Ca1 Ni2 O8 P2 [R-3], Na dopant on a Ca site (Na_Ca), sublattice concentration 1/4 by PBEsol (remark: doubtful) → net spin magnetization integrated over the cell 0.003 μ_B, largest atomic spin magnetic moment 1.566 μ_B